formula  symmetry  case  functional  result
Sc5RhAu4  P4/mmm  -  DFT-r2SCAN  volume per atom 18.9 Å^3/atom
ordered Ba0.5Sr0.5MgSi  P4mm, #99  -2.4% uniaxial strain parallel to [100]  DFT-HSE06  calculated energy band gap 0.00 eV
Sn2Sb2O7  C2/m  -  optB88-vdW  electronic DOS in a window of about ±0.4 eV centered on the Fermi energy 0.181 states/eV per atom
HgMoIr2  P4/mmm, #123  -  PET-MAD-S 1.6 (machine-learned potential)  lowest optical phonon frequency at Γ (imaginary shown as negative) 74.88 cm^-1